Simulation summary

## Ag_Mo in Mo(100) (site depth 1.4 Å)
rev-vdW-DF2 results
remark: run without spin, though it may be magnetic
height of the silver atom over the uppermost atoms of the pristine surface: -1.04 angstrom
Ag displacement from the ideal lattice site: 0.40 angstrom
nearest Ag–Mo separation: 2.89 angstrom
Bader effective charge of Ag: -0.57 e
maximum relaxation distance of any host atom: 0.66 angstrom

## amorphous Ga2O3, Ga atom (bonded to 4 O at 1.85 to 1.89 Å), defect-free, quenched sample 5
HSE06 on r²SCAN geometries results
remark: such values missed their lab check; a learned potential made the glass; the sign means little, as η is near 1
⁷¹Ga C_Q: 17.9 MHz

## breaking of the Si–O bond (Si(OH)2-O in ring Si(OH)2O(SiH2O)4, cluster model of SiO2) by the HF2⁻ anion in aqueous solution, plus 3 explicit H2O, etchant conc. 1 M, proceeding associatively
r²SCAN-D4/SMD//B3LYP-D4 results
remark: this method missed its lab check
ΔG(INT) vs. separated reactants (adduct, 25 °C): 12.3 kJ/mol

## zircon-type O4SiZr, Pt hopping between interstitial positions, path: the lowest for long-range travel along one line, charge 0
HSE06 results
remark: not checked against measurements
migration energy ΔEm: 0.72 eV

## a Ge dangling bond (backed by three O) near the interface of GeO2 on Ge(111), 5.9 Å into the amorphous GeO2 from interface 2
r²SCAN results
remark: one site in one model; shallow levels aren't counted; its depth differs with its charge
equilibrium trap charge state with EF at Ev of Ge: 1 e
stable charge q with the Fermi energy at the bottom of the Ge conduction band: -1 e

## the gas-phase dissociation Al(OH)(Me-amd)2 → Al(Me-amd)2 + OH, Me-amd: N,N'-dimethylacetamidinato
PBE0-D3(BJ)//ωB97X-D3(BJ) results
remark: not checked against measurements
ΔE_diss(0 K): 5.42 eV

## a-InGaZnO (In:Ga:Zn = 10:1:1), O atom (neighbours In at 2.12 Å (which has 6 O), In at 2.15 Å (6 O), In at 2.15 Å (6 O), In at 2.49 Å (6 O)), pristine structure from quench run 6, 1 eV line broadening, absolute energy scale set by the measured peak of ZnO
r²SCAN with a full core hole results
remark: such values missed their lab check; a learned potential made the glass
O K-edge absorption threshold (taken at a cross-section of 0.25 Mb): 531.13 eV
absorption-weighted mean photon energy ⟨E⟩ at the O K edge from 528 to 548 eV: 538.15 eV
energy position of peak 1 of 2 in the O K-edge X-ray absorption near-edge structure: 533.2 eV
O K-edge absorption peak energy (2nd of 2 peaks): 537.9 eV

## Si0.5Ge0.5(100)-(2×1) with one H per dimer atom plus 0.8 additional O per nm², recoil ejection of SiH from the surface, kick along the outward normal to the group SiH as a whole, which has 1 Si-Si, 1 Si-Ge and 1 Si-O bonds to the surface and whose Si lies 1.38 Å below the highest atom, 1.22 nm² cell at 0 K, one trajectory after a recoil of 11.85 eV
r²SCAN molecular dynamics results
outward normal displacement Δz of SiH at 74.5 fs: 3.52 angstrom

## shorted metal-ferroelectric-metal structure of Pca2_1 Hf0.5Zr0.5O2(001) with Ti-terminated TiN(111) as top and bottom electrodes, 8 cation planes thick, ordered alloy, rock-salt TiN strained to fit the film, abrupt single-domain model, polarization counted from cubic fluorite, with 1/2 O added for each outermost cation at its top interface, at the top electrode
PBEsol on r²SCAN+rVV10 geometries results
remark: the same calculation in r2SCAN+rVV10 missed its lab check; electrons in the film probably pin an interface's barrier; includes any change in the interface's bonding
electron barrier with polarization pointing away from the electrode minus that with it pointing toward the electrode: 0.22 eV

## amorphous In-Zn oxide (In:Zn = 5:1), O atom (bonded to 3 In and 1 Zn; 3.28 Å from the defect) at interstitial H (charge -1; as a hydroxyl; nearest metals Zn at 2.3 Å, Zn at 2.6 Å, In at 2.7 Å, In at 2.7 Å and In at 3.0 Å)
r²SCAN results
remark: not checked against measurements; a learned potential made the glass; it may ionize in a larger cell; metals trap two of the electrons, and in HSE06 such forms are almost never as stable as charge +1; includes a lasting rearrangement of the glass; without the cell's charged background, about 0.2 eV higher per unit of positive charge; with the core hole its sign may differ
O 1s XPS binding energy shift (initial-state approximation) referenced to the mean of all O sites in the defect-free film: 0.25 eV
ΔEB(O 1s, initial state) with respect to the same site in the defect-free cell: 0.29 eV

## product complex of the gas-phase ligand exchange Ru(C2H5)Cp(CO)2 + TiCl4 → RuCpCl(CO)2 + Ti(C2H5)Cl3, multiplicity: singlet
r²SCAN-D4//ωB97X-D3(BJ) results
remark: not checked against measurements
enthalpy at 298 K with respect to the infinitely separated reactants: 36.3 kJ/mol

## amorphous In-Ga-O with In:Ga = 2:1, O atom (neighbours In at 2.12 Å (which has 5 O), In at 2.20 Å (6 O), In at 2.31 Å (6 O), In at 2.33 Å (5 O)), pristine structure from quench run 1, 1 eV line broadening, absolute energy scale set by the measured peak of ZnO
r²SCAN with half a core hole results
remark: such values missed their lab check; a learned potential made the glass
O K-edge absorption threshold (taken at a cross-section of 0.25 Mb): 531.41 eV
absorption-weighted mean photon energy ⟨E⟩ at the O K edge from 528 to 548 eV: 538.26 eV
energy position of peak 1 of 4 in the O K-edge X-ray absorption near-edge structure: 533.0 eV
O K-edge absorption peak energy (2nd of 4 peaks): 537.0 eV
photon energy at the 3rd of 4 O K-edge absorption maxima: 539.6 eV
photon energy of the 4th of 4 absorption maxima at the oxygen K edge: 545.2 eV

## V_Ga near the Al2O3/In0.5Ga0.5As(001) interface with As termination, 8.3 Å into the In0.5Ga0.5As from interface 1, the upper As-terminated (001) face of In0.5Ga0.5As against Al2O3, site bonded to 4 As
HSE06 results
remark: one site in one model; this method missed its lab check
isotropic hyperfine coupling constant A_iso of the 75As nucleus with the most spin density, charge state -2: 268.5 MHz

## the transition state of the gas-phase ligand exchange Co(CH2CHCH2)(CO)3 + TiCl4 → CoCl(CO)3 + Ti(CH2CHCH2)Cl3, singlet path, step 2 of 2
ωB97X-D3(BJ) results
absolute value of the imaginary frequency: 38 cm⁻¹
Hirshfeld partial charge summed over the first reactant's atoms: 0.29 e

## Ir(111) (clean), band of the umbrella of CH3 bonded to Si (3 modes per cell) at the reacting site before the step Cl* + SiMe3* → SiMe3Cl (earlier: SiMe3Cl dissociates at its bond to Cl), 1.0 nm² per periodic cell
r²SCAN+rVV10 results
remark: not checked against measurements
out-of-plane IR intensity per cell: 3.8 km/mol

## bilayer of GaSe-type GaInS2 (S-Ga-In-S from the bottom) on GaSe-type GaInS2 (S-In-Ga-S from the bottom) in AbbA CbbC stacking, stacking notation starts at the bottom, capitals mark anions
LDA results
remark: not checked against measurements
VBM relative to the vacuum level above: -6.378 eV
CBM energy referenced to the top-surface vacuum level: -4.828 eV

## F-for-S substitution in suspended single-layer SnS with puckered (phosphorene-like) structure
HSE06 results
remark: such sites, shapes and spins missed their lab check
QB(F) at q = -2: -0.85 e

## amorphous Ga-Zn-O with Ga:Zn = 2:1, O atom (bonded to 3 Ga; 3.21 Å from the defect) at interstitial H (charge -1; as a hydroxyl; nearest metals Ga at 2.4 Å, Ga at 2.4 Å, Ga at 2.7 Å, Zn at 2.8 Å and Ga at 3.1 Å)
r²SCAN results
remark: such values missed their lab check; a learned potential made the glass; metals trap two of the electrons; includes a lasting rearrangement of the glass
¹⁷O quadrupolar coupling constant C_Q: 5.62 MHz
quadrupole asymmetry parameter η: 0.34

## extra titanium atom in organosilicate glass (SiCOH) in which every Si bears one methyl group, charge state q = +1, arithmetic mean over cells
HSE06 on r²SCAN geometries results
remark: not checked against measurements; the glass is a bond-switching model; a saddle is unconfirmed; an electronic state is unsure; a lower path may be missing
barrier for 10 Å migration out of its deepest site: 1.88 eV

## amorphous Ga-Zn-O with Ga:Zn = 1:1, Zn atom (bonded to 5 O; 2.65 Å from the defect) at an O vacancy with one H 2.2 Å away (charge -1; as H on metal; the missing O was bonded to 1 Ga and 3 Zn; the metals nearest to the vacant site are Ga at 1.5 Å, Zn at 1.7 Å, Zn at 1.8 Å, Zn at 2.0 Å and Ga at 3.3 Å)
r²SCAN results
remark: not checked against measurements; a learned potential made the glass; metals trap two of the electrons; without the cell's charged background, about 0.2 eV higher per unit of positive charge; with the core hole its sign may differ
Zn 1s XPS binding energy shift (initial-state approximation) referenced to the mean of all Zn sites in the defect-free film: -0.43 eV
ΔEB(Zn 1s, initial state) with respect to the same site in the defect-free cell: 0.18 eV

## third intermediate in the aqueous cleavage of the Si-N bond of Si(NH2)F2-NHSiH3 (a cluster model of silicon nitride) by F⁻ with NH4⁺, 3 further explicit waters, etchant at 1 mol/L, its parts already together, associative path; at this point: adduct
B3LYP-D4/C-PCM results
length of the Si–N bond to the leaving group: 1.822 angstrom
length of the new Si-O bond: 1.753 angstrom
∠(new ligand–central atom–leaving group): 95 deg

## ZnS in the cubic F-43m structure with 3.12% of the S atoms replaced by I (8.0×10²⁰ cm⁻³), neutral dopants arranged periodically, fixed undoped r2SCAN cell, without spin-orbit interaction
HSE06 on r²SCAN geometries results
remark: not checked against measurements
number of conduction-band electrons per donor: 1
calculated bandgap of the undoped material: 3.357 eV

## W(110) (clean surface), N atom (bonded to 2 C and Ti) of intact adsorbed Ti(NMe2)4, adsorbate coverage of 0.88 per nm²
PBEsol ΔSCF on r²SCAN+rVV10 geometries results
remark: not checked against measurements; at best metastable, as a reacted form is lower; the hole is probably overscreened in this small cell; a charge-transfer final state, so the main line may lie higher
N 1s binding energy shift with respect to N bound to 2 C and one Ti in gas-phase TDMAT (work function of the adsorbate-free surface added): 0.02 eV

## a-InGaZnO (In:Ga:Zn = 2:1:1), O atom (bonded to 2 In and 2 Zn at 1.89 to 2.33 Å), quenched structure 8, no defects
r²SCAN results
remark: such values missed their lab check; a learned potential made the glass
¹⁷O quadrupolar coupling constant C_Q: 3.54 MHz
quadrupole asymmetry parameter η: 0.68

## clean Si(001)-2×1, strained by +1.5% in its plane, neutral Bi atom on Si's site, 2.44 nm² cell
r²SCAN+rVV10 results
remark: this method missed its lab check; the reference's carrier lies at the surface, so it depends on that one's depth
segregation energy from the ninth to the top atomic layer, negative if favourable: -2.14 eV
segregation energy to the 2nd atomic layer from the 9th (negative = energetically favored): -0.61 eV
segregation energy from layer 9 to layer 3 (between dimer rows), negative if favorable: -0.49 eV
ΔE(9→3) under a dimer row, negative when favorable: -0.17 eV
fourth-layer segregation energy between the dimer rows, referenced to the ninth layer, negative if favourable: -0.42 eV
layer-9-to-layer-4 segregation energy, beneath-dimer-row position, negative values favour segregation: -0.34 eV

## pre-reactive complex for the protonolysis reaction Hf(NH2)Cl3 + NH3 → Hf(NH2)2Cl2 + HCl in the gas phase, multiplicity: singlet
r²SCAN-D4//ωB97X-D3(BJ) results
remark: not checked against measurements
enthalpy at 298 K with respect to the infinitely separated reactants: -89.1 kJ/mol

## wurtzite AlN in No. 186, Ca_{Al}–V_{N} complex, total magnetization (μB): 0 for q = +2, 1 for q = +1
HSE06 results
remark: such values missed their lab check
Franck–Condon relaxation energy in charge state +2 after a vertical transition from charge state +1: 1.10 eV
HR factor, q = +2, starting at the q = +1 geometry: 30
effective vibrational energy ħΩ of the charge +2 state along the +2/+1 configuration coordinate: 32 meV
Franck–Condon relaxation energy in charge state +1 after a vertical transition from charge state +2: 1.22 eV
HR factor, q = +1, starting at the q = +2 geometry: 30
effective vibrational energy ħΩ of the charge +1 state along the +2/+1 configuration coordinate: 37 meV

## gaseous AlOBr, name: bromooxoaluminium
G0W0@ωB97X-D3(BJ)//ωB97X-D3(BJ) results
ionisation energy of occupied level 1, counted from the highest, degenerate levels grouped: 10.2 eV

## MgSe4Zn3 in No. 215, Si_{i}, ordered alloy
HSE06 results
remark: a lower state may be missing; a charge may not be stable; the host's gap may be too narrow; this method missed its lab check
trap level Et − Ev (2+/1+): 1.55 eV
trap depth Ec − Et (2+/1+): 1.09 eV
trap level Et − Ev (1+/0): 1.61 eV
trap depth Ec − Et (1+/0): 1.02 eV

## Ti_Cu substitutional defect at the Σ5(210)[001] STGB in fcc Cu, one titanium atom for every 0.14 nm² of grain boundary, elongated normal to it at 0 K with transverse dimensions constrained, 30-site bicrystal of least width 3.6 Å, boundaries separated by 12 Å, strain based on the clean bicrystal's length, positive values tensile
RPBE results
remark: not fully relaxed
normal stress at 18% strain: 8.9 GPa

## WO3(001) (monoclinic phase, bare surface), etch step *W + *OH + HCl(g) → *W-Cl + H2O(g) (HCl turning OH into H2O; once the site has reacted with 1 HCl), 1.08 nm² slab cell
rev-vdW-DF2//r²SCAN+rVV10 results
remark: not checked against measurements; other bonds change too
reaction energy ΔE = E(separated products) − E(separated reactants), best site found: 0.28 eV

## short-circuited capacitor of tetragonal P4mm PbZr0.5Ti0.5O3(001) with TiC(001) electrodes, 17 cation planes thick, ending in PbO, ordered alloy, rock-salt TiC strained to fit the film, abrupt single-domain model
LDA on r²SCAN+rVV10 geometries results
remark: not checked against measurements; the electrode is strained by up to 7.7%; a band edge is near the Fermi level in r2SCAN+rVV10, so carriers may spill into the film
out-of-plane electric field in the film (negative when opposite to the polarization): -3.8 MV/cm